DFT results

We ran LAK ΔSCF on r2SCAN geometries on an O atom (neighbours Zn at 1.95 Å (which has 4 O), In at 2.07 Å (5 O), In at 2.12 Å (6 O); 2.51 Å from the defect) at interstitial H (charge -1; as H on metal; nearest metals Zn at 1.7 Å, Zn at 1.8 Å, In at 2.2 Å, Zn at 2.5 Å and In at 3.2 Å) in amorphous InGaZnO4 (remark: not checked against measurements; a learned potential made the glass; usually not the lowest form at this charge; without the cell's charged background, about 0.2 eV higher per unit of positive charge) and found that its core-level O 1s binding-energy shift (relative to its element's mean in the defect-free film) is -0.95 eV.